Within r2SCAN+rVV10, Ac3NSn (Pm-3m, cubic) is found to have a states at the Fermi level per eV per atom of its element (Ac 6d) of 0.71, a states at the Fermi level per eV per atom of its element (Ac 5f) of 0.11, a states at the Fermi level per eV per atom of its element (Sn 5s) of 0.017, a states at the Fermi level per eV per atom of its element (Sn 5p) of 0.18 and a states at the Fermi level per eV per atom of its element (N 2p) of 0.056.

Au9La3Sn2 (Immm, orthorhombic) was studied in DFT (r2SCAN), where its states at the Fermi level per eV per atom of its element (La 5d) equals 0.77, its states at the Fermi level per eV per atom of its element (La 4f) equals 0.11, its states at the Fermi level per eV per atom of its element (Au 5d) equals 0.073, its states at the Fermi level per eV per atom of its element (Sn 5s) equals 0.037 and its states at the Fermi level per eV per atom of its element (Sn 5p) equals 0.61.

Pd2RuTa (P4/mmm, tetragonal) was studied in DFT (r2SCAN), where its states at the Fermi level per eV per atom of its element (Ta 5d) equals 0.30, its states at the Fermi level per eV per atom of its element (Ru 4d) equals 1.39 and its states at the Fermi level per eV per atom of its element (Pd 4d) equals 0.60.

Within DFT (r2SCAN), Co2NdP2 (I4/mmm, tetragonal) is found to have a states at the Fermi level per eV per atom of its element (Nd 5d) of 0.36, a states at the Fermi level per eV per atom of its element (Co 3d) of 0.45 and a states at the Fermi level per eV per atom of its element (P 3p) of 0.20.

Within DFT (r2SCAN), Mn2Pt9Ta (P4/mmm, tetragonal) is found to have a states at the Fermi level per eV per atom of its element (Ta 5d) of 0.44, a states at the Fermi level per eV per atom of its element (Mn 3d) of 0.22 and a states at the Fermi level per eV per atom of its element (Pt 5d) of 0.73.

Within DFT (r2SCAN), Al3CoHf3Ni2 (P-62m, hexagonal) is found to have a states at the Fermi level per eV per atom of its element (Hf 5d) of 0.62, a states at the Fermi level per eV per atom of its element (Co 3d) of 0.79, a states at the Fermi level per eV per atom of its element (Ni 3d) of 0.35 and a states at the Fermi level per eV per atom of its element (Al 3p) of 0.35.

Ge4La2MgZn3 (P-4m2, tetragonal) was studied in DFT (r2SCAN), where its states at the Fermi level per eV per atom of its element (La 5d) equals 0.62, its states at the Fermi level per eV per atom of its element (La 4f) equals 0.15, its states at the Fermi level per eV per atom of its element (Zn 3d) equals 0.009, its states at the Fermi level per eV per atom of its element (Ge 4s) equals 0.036 and its states at the Fermi level per eV per atom of its element (Ge 4p) equals 0.17.

Within DFT (r2SCAN), B2FeRh3Ru2Ti2 (Pbam, orthorhombic) is found to have a states at the Fermi level per eV per atom of its element (Ti 3d) of 0.54, a states at the Fermi level per eV per atom of its element (Fe 3d) of 0.14, a states at the Fermi level per eV per atom of its element (Ru 4d) of 0.20, a states at the Fermi level per eV per atom of its element (Rh 4d) of 0.26 and a states at the Fermi level per eV per atom of its element (B 2p) of 0.097.

Within DFT (r2SCAN), AlIn2Mg9 (P4/mmm, tetragonal) is found to have a states at the Fermi level per eV per atom of its element (In 5s) of 0.056, a states at the Fermi level per eV per atom of its element (In 5p) of 0.60 and a states at the Fermi level per eV per atom of its element (Al 3p) of 0.61.

H2V (I4/mmm, tetragonal) was studied in DFT (r2SCAN), where its states at the Fermi level per eV per atom of its element (V 3d) equals 1.18 and its states at the Fermi level per eV per atom of its element (H 1s) equals 0.009.

Within DFT (r2SCAN), Mo6Nb3TaW2 (Immm, orthorhombic) is found to have a states at the Fermi level per eV per atom of its element (Ta 5d) of 0.34, a states at the Fermi level per eV per atom of its element (Nb 4d) of 0.34, a states at the Fermi level per eV per atom of its element (W 5d) of 0.28 and a states at the Fermi level per eV per atom of its element (Mo 4d) of 0.40.

Sc2V3Ge4 (Pnma) was studied in DFT (r2SCAN), where its states at the Fermi level per eV per atom of its element (Sc 3d) equals 0.33, its states at the Fermi level per eV per atom of its element (V 3d) equals 0.69, its states at the Fermi level per eV per atom of its element (Ge 4s) equals 0.006 and its states at the Fermi level per eV per atom of its element (Ge 4p) equals 0.096.

SSe2Y3 (Immm, orthorhombic) was studied in DFT (r2SCAN), where its states at the Fermi level per eV per atom of its element (Y 4d) equals 0.75, its states at the Fermi level per eV per atom of its element (Se 4p) equals 0.075 and its states at the Fermi level per eV per atom of its element (S 3p) equals 0.059.

Within DFT (r2SCAN), V5GeSi2 (I4/mcm) is found to have a states at the Fermi level per eV per atom of its element (V 3d) of 0.80, a states at the Fermi level per eV per atom of its element (Ge 4s) of 0.004, a states at the Fermi level per eV per atom of its element (Ge 4p) of 0.054 and a states at the Fermi level per eV per atom of its element (Si 3p) of 0.059.

Within DFT (r2SCAN), Co15Ga2Pr2 (R-3m, rhombohedral) is found to have a states at the Fermi level per eV per atom of its element (Pr 5d) of 0.37, a states at the Fermi level per eV per atom of its element (Co 3d) of 0.66, a states at the Fermi level per eV per atom of its element (Ga 4s) of 0.039 and a states at the Fermi level per eV per atom of its element (Ga 4p) of 0.27.

Ir2Pt4W (C2/m, monoclinic) was studied in DFT (r2SCAN), where its states at the Fermi level per eV per atom of its element (W 5d) equals 0.55, its states at the Fermi level per eV per atom of its element (Ir 5d) equals 0.80 and its states at the Fermi level per eV per atom of its element (Pt 5d) equals 0.67.

Within DFT (r2SCAN), AlIn3Y4 (P4/mmm, tetragonal) is found to have a states at the Fermi level per eV per atom of its element (Y 4d) of 0.58, a states at the Fermi level per eV per atom of its element (In 5s) of 0.049, a states at the Fermi level per eV per atom of its element (In 5p) of 0.17 and a states at the Fermi level per eV per atom of its element (Al 3p) of 0.15.

InTe2Y3 (Immm, orthorhombic) was studied in r2SCAN+rVV10, where its states at the Fermi level per eV per atom of its element (Y 4d) equals 0.31, its states at the Fermi level per eV per atom of its element (In 5s) equals 0.002, its states at the Fermi level per eV per atom of its element (In 5p) equals 0.27, its states at the Fermi level per eV per atom of its element (Te 5s) equals 0.002 and its states at the Fermi level per eV per atom of its element (Te 5p) equals 0.037.

B8Ta3Ti (P6/mmm, hexagonal) was studied in DFT (r2SCAN), where its states at the Fermi level per eV per atom of its element (Ti 3d) equals 0.61, its states at the Fermi level per eV per atom of its element (Ta 5d) equals 0.54 and its states at the Fermi level per eV per atom of its element (B 2p) equals 0.091.

CuMgRuZn (Pmmm, orthorhombic) was studied in DFT (r2SCAN), where its states at the Fermi level per eV per atom of its element (Ru 4d) equals 1.07, its states at the Fermi level per eV per atom of its element (Cu 3d) equals 0.074 and its states at the Fermi level per eV per atom of its element (Zn 3d) equals 0.016.

Al3La6Se14 (P3, trigonal) was studied in r2SCAN+rVV10, where its states at the Fermi level per eV per atom of its element (La 5d) equals 0.045, its states at the Fermi level per eV per atom of its element (La 4f) equals 0.042, its states at the Fermi level per eV per atom of its element (Al 3p) equals 0.023 and its states at the Fermi level per eV per atom of its element (Se 4p) equals 0.49.

Au3CaSc2 (P4/mmm, tetragonal) was studied in DFT (r2SCAN), where its states at the Fermi level per eV per atom of its element (Ca 3d) equals 0.44, its states at the Fermi level per eV per atom of its element (Sc 3d) equals 0.81 and its states at the Fermi level per eV per atom of its element (Au 5d) equals 0.076.

Ba2GaBiSb (Pmmn) was studied in r2SCAN+rVV10, where its states at the Fermi level per eV per atom of its element (Sb 5p) equals 0.14.

AgGe2Sr (P21/m, monoclinic) was studied in DFT (r2SCAN), where its states at the Fermi level per eV per atom of its element (Sr 4d) equals 0.26, its states at the Fermi level per eV per atom of its element (Ag 4d) equals 0.052, its states at the Fermi level per eV per atom of its element (Ge 4s) equals 0.030 and its states at the Fermi level per eV per atom of its element (Ge 4p) equals 0.25.

Within DFT (r2SCAN), InLaMgSn (Pmmm, orthorhombic) is found to have a states at the Fermi level per eV per atom of its element (La 5d) of 0.60, a states at the Fermi level per eV per atom of its element (La 4f) of 0.12, a states at the Fermi level per eV per atom of its element (In 5s) of 0.082, a states at the Fermi level per eV per atom of its element (In 5p) of 0.35, a states at the Fermi level per eV per atom of its element (Sn 5s) of 0.059 and a states at the Fermi level per eV per atom of its element (Sn 5p) of 0.33.

Within DFT (r2SCAN), FeNiPd4 (Cmmm) is found to have a states at the Fermi level per eV per atom of its element (Fe 3d) of 0.39, a states at the Fermi level per eV per atom of its element (Ni 3d) of 1.02 and a states at the Fermi level per eV per atom of its element (Pd 4d) of 0.40.

Sc4MgZr (C2/m) was studied in DFT (r2SCAN), where its states at the Fermi level per eV per atom of its element (Sc 3d) equals 1.07 and its states at the Fermi level per eV per atom of its element (Zr 4d) equals 0.77.

BaPdRhSi2 (I-4m2, tetragonal) was studied in DFT (r2SCAN), where its states at the Fermi level per eV per atom of its element (Ba 5d) equals 0.43, its states at the Fermi level per eV per atom of its element (Rh 4d) equals 0.83, its states at the Fermi level per eV per atom of its element (Pd 4d) equals 0.44 and its states at the Fermi level per eV per atom of its element (Si 3p) equals 0.57.

Within r2SCAN+rVV10, Cu2Na2Te3 (C2/m, monoclinic) is found to have a states at the Fermi level per eV per atom of its element (Cu 3d) of 0.29, a states at the Fermi level per eV per atom of its element (Te 5s) of 0.008 and a states at the Fermi level per eV per atom of its element (Te 5p) of 0.62.

Within DFT (r2SCAN), Ag6Ba2In (P-3m1, trigonal) is found to have a states at the Fermi level per eV per atom of its element (Ba 5d) of 0.67, a states at the Fermi level per eV per atom of its element (Ag 4d) of 0.039, a states at the Fermi level per eV per atom of its element (In 5s) of 0.089 and a states at the Fermi level per eV per atom of its element (In 5p) of 0.76.

Within DFT (r2SCAN), AsBiC2Nb4 (P-6m2, hexagonal) is found to have a states at the Fermi level per eV per atom of its element (Nb 4d) of 0.67, a states at the Fermi level per eV per atom of its element (C 2p) of 0.082, a states at the Fermi level per eV per atom of its element (Bi 6s) of 0.017, a states at the Fermi level per eV per atom of its element (Bi 6p) of 0.26, a states at the Fermi level per eV per atom of its element (As 4s) of 0.013 and a states at the Fermi level per eV per atom of its element (As 4p) of 0.11.

Pt5SbSc (P4/mmm, tetragonal) was studied in DFT (r2SCAN), where its states at the Fermi level per eV per atom of its element (Sc 3d) equals 0.043, its states at the Fermi level per eV per atom of its element (Pt 5d) equals 0.096, its states at the Fermi level per eV per atom of its element (Sb 5s) equals 0.008 and its states at the Fermi level per eV per atom of its element (Sb 5p) equals 0.15.